Computed values

| formula | system | functional | remark | result |
|---|---|---|---|---|
| dissociation of adsorbed WCl3 into adsorbed WCl2 and Cl on W(110) | - | harmonic transition-state theory on rev-vdW-DF2 | this method missed its lab check on barriers; the barrier may be far too high, as the path may not begin at the reactant's lowest pose; further bonds break past the saddle | 200 °C forward rate constant, log10(k/s⁻¹) 6.8; 300 °C forward rate constant, log10(k/s⁻¹) 7.9; 400 °C forward rate constant, log10(k/s⁻¹) 8.6; lg(k_rev/s⁻¹) at 300 °C, site-normalised, unit coverages 0.2 |
| dissociation of adsorbed CHOH into adsorbed COH and H on Ru(10-15) | - | harmonic transition-state theory on r2SCAN+rVV10//rev-vdW-DF2 | the same calculation in rev-vdW-DF2 missed its lab check on barriers | 200 °C forward rate constant, log10(k/s⁻¹) 10.6; 300 °C forward rate constant, log10(k/s⁻¹) 11.1; 400 °C forward rate constant, log10(k/s⁻¹) 11.4; lg(k_rev/s⁻¹) at 300 °C, site-normalised, unit coverages 4.1 |
| reaction Rh(Me-amd)(CO)* → Rh(Me-amd)* + CO* on Si-terminated MnP-type RhSi(011) (axes b < a < c) | Me-amd: N,N'-dimethylacetamidinate | harmonic transition-state theory on r2SCAN+rVV10//rev-vdW-DF2 | the same calculation in rev-vdW-DF2 missed its lab check on barriers | 200 °C forward rate constant, log10(k/s⁻¹) -1.7; 300 °C forward rate constant, log10(k/s⁻¹) 0.8; 400 °C forward rate constant, log10(k/s⁻¹) 2.6; lg(k_rev/s⁻¹) at 300 °C, site-normalised, unit coverages 7.1 |
| reaction Mo((CH3)3CN)(N(CH3)2)2* → Mo(N(CH3)2)2* + (CH3)3CN* on Mo(321) | - | harmonic transition-state theory on rev-vdW-DF2 | this method missed its lab check on barriers | 200 °C forward rate constant, log10(k/s⁻¹) 8.7; 300 °C forward rate constant, log10(k/s⁻¹) 9.4; 400 °C forward rate constant, log10(k/s⁻¹) 9.9; lg(k_rev/s⁻¹) at 300 °C, site-normalised, unit coverages 1.3 |
| CCHCHCHCO* + O* → CCHCCHCO* + OH* on Co(0001) | - | harmonic transition-state theory on r2SCAN+rVV10//rev-vdW-DF2 | the same calculation in rev-vdW-DF2 missed its lab check on barriers; its magnetic state may differ from rev-vdW-DF2's | log10(kf/s⁻¹) at 200 °C, per site at unit coverages 0.0; log10(kf/s⁻¹) at 300 °C, per site at unit coverages 2.4; log10(kf/s⁻¹) at 400 °C, per site at unit coverages 4.0; lg(k_rev/s⁻¹) at 300 °C, site-normalised, unit coverages 3.9 |
| Al–N(CH3)2 bond cleavage in Al(N(CH3)2)2Cl* giving Al(N(CH3)2)Cl* + N(CH3)2* on the Al termination of Al3Ti(110) | - | harmonic transition-state theory on rev-vdW-DF2 | this method missed its lab check on barriers | 200 °C forward rate constant, log10(k/s⁻¹) 4.5; 300 °C forward rate constant, log10(k/s⁻¹) 6.1; 400 °C forward rate constant, log10(k/s⁻¹) 7.2; lg(k_rev/s⁻¹) at 300 °C, site-normalised, unit coverages 5.3; base-10 logarithm of the reactive sticking coefficient at 300 °C 0.0 |
| reaction Co(Me-amd)2* + H* → Co(Me-amd)* + HMe-amd* on Si-terminated CoSi2(111) | HMe-amd: N,N'-dimethylacetamidine, Me-amd: N,N'-dimethylacetamidinate | harmonic transition-state theory on optB88-vdW//rev-vdW-DF2 | the same calculation in rev-vdW-DF2 missed its lab check on barriers | log10(kf/s⁻¹) at 200 °C, per site at unit coverages 5.0; log10(kf/s⁻¹) at 300 °C, per site at unit coverages 6.4; log10(kf/s⁻¹) at 400 °C, per site at unit coverages 7.5; lg(k_rev/s⁻¹) at 300 °C, site-normalised, unit coverages 0.3 |
| hydrogen transfer from adsorbed NH2N to the N-terminated ε-TaN(10-11) surface to form adsorbed NHN | - | harmonic transition-state theory on rev-vdW-DF2 | this method missed its lab check on barriers | 200 °C forward rate constant, log10(k/s⁻¹) 4.5; 300 °C forward rate constant, log10(k/s⁻¹) 5.9; 400 °C forward rate constant, log10(k/s⁻¹) 6.9; lg(k_rev/s⁻¹) at 300 °C, site-normalised, unit coverages -5.4 |
| breakdown of TiH(NH2) already adsorbed on N/Ti-terminated TiN(100) into TiH* and NH2* | - | harmonic transition-state theory on rev-vdW-DF2 | this method missed its lab check on barriers | 200 °C forward rate constant, log10(k/s⁻¹) -8.6; 300 °C forward rate constant, log10(k/s⁻¹) -5.0; 400 °C forward rate constant, log10(k/s⁻¹) -2.4; lg(k_rev/s⁻¹) at 300 °C, site-normalised, unit coverages 10.8 |
| *CH3CH2CH2CH → *CH3CH2CH2C + *H on the Al/Ir-terminated IrAl(110) facet | - | harmonic transition-state theory on r2SCAN+rVV10//rev-vdW-DF2 | the same calculation in rev-vdW-DF2 missed its lab check on barriers | 200 °C forward rate constant, log10(k/s⁻¹) 7.7; 300 °C forward rate constant, log10(k/s⁻¹) 8.7; 400 °C forward rate constant, log10(k/s⁻¹) 9.4; lg(k_rev/s⁻¹) at 300 °C, site-normalised, unit coverages 1.8 |
| decomposition of H2* to 2 H* on Al-terminated RuAl(100) | - | harmonic transition-state theory on r2SCAN+rVV10//rev-vdW-DF2 | the same calculation in rev-vdW-DF2 missed its lab check on barriers | 200 °C forward rate constant, log10(k/s⁻¹) 1.6; 300 °C forward rate constant, log10(k/s⁻¹) 3.0; 400 °C forward rate constant, log10(k/s⁻¹) 4.0; lg(k_rev/s⁻¹) at 300 °C, site-normalised, unit coverages 4.5; base-10 logarithm of the reactive sticking coefficient at 300 °C -8.7 |
| reaction Rh(MeCp)(chd)* → Rh(cyclo[CH2CHCHCHCHCH])(MeCp)* + H* on Rh(111) | chd: 1,3-cyclohexadiene | harmonic transition-state theory on optB88-vdW//rev-vdW-DF2 | the same calculation in rev-vdW-DF2 missed its lab check on barriers | 200 °C forward rate constant, log10(k/s⁻¹) 6.1; 300 °C forward rate constant, log10(k/s⁻¹) 7.3; 400 °C forward rate constant, log10(k/s⁻¹) 8.1; lg(k_rev/s⁻¹) at 300 °C, site-normalised, unit coverages -11.9; base-10 logarithm of the reactive sticking coefficient at 300 °C 0.0 |
| reaction Hdmap* → dmap* + H* on Al/Ni-terminated NiAl(110) | Hdmap: 1-dimethylamino-2-propanol, dmap: 1-dimethylamino-2-propoxide | harmonic transition-state theory on RPBE//rev-vdW-DF2 | - | 200 °C forward rate constant, log10(k/s⁻¹) 4.9; 300 °C forward rate constant, log10(k/s⁻¹) 6.1; 400 °C forward rate constant, log10(k/s⁻¹) 7.0; lg(k_rev/s⁻¹) at 300 °C, site-normalised, unit coverages 4.9; base-10 logarithm of the reactive sticking coefficient at 300 °C -10.8 |
| the reaction Ta(CH3C(CH2)CH3)Cl4* → TaCl4* + CH3C(CH2)CH3* on Al-terminated Al3Ta(110) | - | harmonic transition-state theory on optB88-vdW//rev-vdW-DF2 | the same calculation in rev-vdW-DF2 missed its lab check on barriers | 200 °C forward rate constant, log10(k/s⁻¹) 8.3; 300 °C forward rate constant, log10(k/s⁻¹) 9.0; 400 °C forward rate constant, log10(k/s⁻¹) 9.5 |
| breakdown of SiHCH3 already adsorbed on Co/Si-terminated CoSi(100) into CH3* and SiH* | - | harmonic transition-state theory on r2SCAN+rVV10//rev-vdW-DF2 | the same calculation in rev-vdW-DF2 missed its lab check on barriers; the slab's lower magnetic state isn't used | 200 °C forward rate constant, log10(k/s⁻¹) 0.9; 300 °C forward rate constant, log10(k/s⁻¹) 3.0; 400 °C forward rate constant, log10(k/s⁻¹) 4.4; lg(k_rev/s⁻¹) at 300 °C, site-normalised, unit coverages 8.2 |
| surface decomposition of SiHCH3* to SiCH3* + H* on the Si termination of NiSi2(111) | - | harmonic transition-state theory on rev-vdW-DF2 | this method missed its lab check on barriers | 200 °C forward rate constant, log10(k/s⁻¹) 9.1; 300 °C forward rate constant, log10(k/s⁻¹) 9.8; 400 °C forward rate constant, log10(k/s⁻¹) 10.2; lg(k_rev/s⁻¹) at 300 °C, site-normalised, unit coverages 9.5 |
| the reaction SiHCl2* → SiHCl* + Cl* on Ir(111) | - | harmonic transition-state theory on r2SCAN+rVV10//rev-vdW-DF2 | the same calculation in rev-vdW-DF2 missed its lab check on barriers | 200 °C forward rate constant, log10(k/s⁻¹) 9.9; 300 °C forward rate constant, log10(k/s⁻¹) 10.3; 400 °C forward rate constant, log10(k/s⁻¹) 10.6; lg(k_rev/s⁻¹) at 300 °C, site-normalised, unit coverages 5.3 |
| reaction chain-C6* → 2 CCC* on Al/Co-terminated CoAl(110) | chain-C6: a chain of bare carbon atoms | harmonic transition-state theory on r2SCAN+rVV10//rev-vdW-DF2 | the same calculation in rev-vdW-DF2 missed its lab check on barriers; the energy of spin polarization is rev-vdW-DF2's; the slab's lower magnetic state isn't used | 200 °C forward rate constant, log10(k/s⁻¹) -4.2; 300 °C forward rate constant, log10(k/s⁻¹) -1.4; 400 °C forward rate constant, log10(k/s⁻¹) 0.5 |
| SiO_ads → O_ads + Si_ads on Al3Sc(111), Al/Sc-terminated | - | harmonic transition-state theory on optB88-vdW//rev-vdW-DF2 | the same calculation in rev-vdW-DF2 missed its lab check on barriers | 200 °C forward rate constant, log10(k/s⁻¹) 11.4; 300 °C forward rate constant, log10(k/s⁻¹) 11.6; 400 °C forward rate constant, log10(k/s⁻¹) 11.7; lg(k_rev/s⁻¹) at 300 °C, site-normalised, unit coverages 0.8; base-10 logarithm of the reactive sticking coefficient at 300 °C 0.0 |
| reaction cyclo[CH(SiCl)CHCHCHCH]* → (Cp)* + SiCl* on Si-terminated ZrSi2(021) (axes c < a < b) | - | harmonic transition-state theory on optB88-vdW//rev-vdW-DF2 | the same calculation in rev-vdW-DF2 missed its lab check on barriers | 200 °C forward rate constant, log10(k/s⁻¹) 11.3; 300 °C forward rate constant, log10(k/s⁻¹) 11.8; 400 °C forward rate constant, log10(k/s⁻¹) 12.1; lg(k_rev/s⁻¹) at 300 °C, site-normalised, unit coverages 5.6 |
| reaction Al(C2H5)Cl2* → AlCl2* + C2H5* on Al-terminated γ-TiAl(110) | - | harmonic transition-state theory on optB88-vdW//rev-vdW-DF2 | the same calculation in rev-vdW-DF2 missed its lab check on barriers; only an estimate, as no saddle converged | 200 °C forward rate constant, log10(k/s⁻¹) 8.2; 300 °C forward rate constant, log10(k/s⁻¹) 8.9; 400 °C forward rate constant, log10(k/s⁻¹) 9.3; lg(k_rev/s⁻¹) at 300 °C, site-normalised, unit coverages 11.0; base-10 logarithm of the reactive sticking coefficient at 300 °C 0.0 |
| H transfer from adsorbed cyclo[CH2CH2CH2CHCHCH] to the Ni(111) surface to form adsorbed chd | chd: 1,3-cyclohexadiene | harmonic transition-state theory on rev-vdW-DF2 | this method missed its lab check on barriers | 200 °C forward rate constant, log10(k/s⁻¹) 8.6; 300 °C forward rate constant, log10(k/s⁻¹) 9.4; 400 °C forward rate constant, log10(k/s⁻¹) 10.0; lg(k_rev/s⁻¹) at 300 °C, site-normalised, unit coverages 7.4 |
| dissociation of adsorbed CH3C(N)NC(CH2)CH2O into adsorbed CH3C(N)NC(CH2)CHO and H on Cu(111) | - | harmonic transition-state theory on rev-vdW-DF2 | this method missed its lab check on barriers | 200 °C forward rate constant, log10(k/s⁻¹) 5.7; 300 °C forward rate constant, log10(k/s⁻¹) 7.1; 400 °C forward rate constant, log10(k/s⁻¹) 8.0; lg(k_rev/s⁻¹) at 300 °C, site-normalised, unit coverages 9.2 |
| reaction WCl5* + H* → WCl4* + HCl* on Si-terminated tetragonal WSi2(112) | - | harmonic transition-state theory on optB88-vdW//rev-vdW-DF2 | the same calculation in rev-vdW-DF2 missed its lab check on barriers; close to its periodic image, so may depend on the cell's size; only an estimate, as no saddle converged; a reactant or product has no intact minimum | log10(kf/s⁻¹) at 200 °C, per site at unit coverages -8.1; log10(kf/s⁻¹) at 300 °C, per site at unit coverages -4.3; log10(kf/s⁻¹) at 400 °C, per site at unit coverages -1.6 |